DFT results

Formula  Symmetry  Case  Functional  Remark  Result
Cd2GeSe4  I-42m  (101) surface, 15.7 Å film  r2SCAN+rVV10  -  ionisation energy 6.1 eV
K3Ag2AuAs2  C2/m  -  PBEsol+D3  -  volume 26 Å^3/atom
HfPt3Se6Te2  P3m1  Bi substituting for Se (site 2 of 6), 1 in 18  HSE06+D3(BJ)  -  density of states within about 0.4 eV of the Fermi energy 0.200 states/eV per atom
KNaAl2Si2  P4mm  neutral Al vacancy, 48-atom cell, from the pure elements  r2SCAN+D4  -  formation enthalpy 1.9 eV
ZrTiMnRu  F-43m  -  WC  -  calculated band gap Eg 0.0 eV
VTa4NbC6  P3m1  neutral niobium-site vacancy, supercell of 48 atoms  r2SCAN+SOC  -  density of states within about 0.4 eV of the Fermi energy 0.308 states/eV per atom
TlFeBr4  Pnna  (001) surface, 15.2 Å film  HSE  not the ground state  maximum spin magnetic moment on a single atom 4.003 Bohr magnetons
TiNiCo6  Fm-3m  -  SCAN  doubtful  total magnetic moment per atom 1.2 μB/atom
YScInN3  Pmmn  -  HSE  -  formation energy -1.2 eV per atom
HfMnInS3  Cmcm  neutral Mn vacancy, 36-atom cell  r2SCAN+rVV10  not the ground state  density of states within about 0.4 eV of the Fermi energy 0.208 states/eV per atom; spin polarization near the Fermi level -88.17 %; net spin magnetization integrated over the cell 21 Bohr magnetons; maximum spin magnetic moment on a single atom 3.970 Bohr magnetons
YCuO3  Pbcm  silver-for-copper substitution, on 1 of 8 sublattice sites  r2SCAN+rVV10  -  calculated widest band gap in the vicinity of the Fermi level 1.387 eV; calculated E_LUMO − E_HOMO 1.387 eV
BaBi2O6  P-31m  (10-11) surface, 11.1 Å film  r²SCAN  -  ionisation energy 7.1 eV
Y2IrPdC  P4/mmm  lutetium-for-yttrium substitution, on 1 of 12 sublattice sites  SCAN  doubtful: it includes the strain energy of another functional's geometry  energy of substitution 0.1 eV
Ru4RhAl5  P4/m  (101) surface, film thickness 10.8 Å  HISS  -  density of states within about 0.2 eV of the Fermi energy 0.298 states/eV per atom
BeAcGeH  P3m1  neutral germanium on the beryllium site, 36-atom cell, μi = μi(pure element)  GGA-PBEsol  -  formation enthalpy 0.6 eV
HfTa2Ge2  P4/mbm  (100) surface, film thickness 10.4 Å  PET-MAD-S 1.6 (machine-learned potential)  -  surface formation energy 2.4 J/m2
TaPd3  -  (10-10) film, about 14 Å thick ({10-10} on the underlying hexagonal axes), with Ni for the outermost Pd  HSE  -  calculated band gap Eg 0.0 eV
ZrRhAs  P-62m  -  r²SCAN  -  bulk modulus 182 GPa
Hf4NbMoC2N4  P1  -  r²SCAN  -  density of states within about 0.4 eV of the Fermi energy 0.349 states/eV per atom; ΔE_mix vs. Amm2 Hf4NbMoN6 and Amm2 Hf4NbMoC6 -9.375 meV per atom
Co2Pt2Cu  Imm2  (010) surface, film thickness 3.6 Å  GAM  doubtful: it includes the strain energy of another functional's geometry  surface formation energy 1.8 J/m2
Ba2Se3  P-1  (001) surface, 6.5 Å film  HSE  -  calculated min. direct gap 2.813 eV
MgCr5Se8  F-43m  -  r²SCAN  -  spin polarization near the Fermi level 99.86 %; maximum spin magnetic moment on a single atom 3.751 Bohr magnetons
Ni3Au2In2  R-3m  (0001) surface, film thickness 6.7 Å  HSEsol  -  WF 4.6 eV
CoCu2Al2  I4mm  manganese-for-cobalt substitution, on 1 of 5 sublattice sites  GGA-PBEsol  -  density of states within about 0.4 eV of the Fermi energy 0.463 states/eV per atom; spin polarization near the Fermi level -4.86 %; net spin magnetization integrated over the cell 4.543 Bohr magnetons; maximum spin magnetic moment on a single atom 2.951 Bohr magnetons